Calculated properties

dimerized Ge(100)-(2×1) with one terminal Ge-F bond per dimer atom, etch step (*Ge)2(*GeF)GeF + H2O(g) → (*Ge)2GeF(OH) + *GeHF (H2O breaking the Ge-Ge dimer bond), 1.28 nm² slab model by r2SCAN+rVV10 → length of the newly formed Ge–O bond in the product 1.80 Å, length of the newly formed Ge–H bond in the product 1.52 Å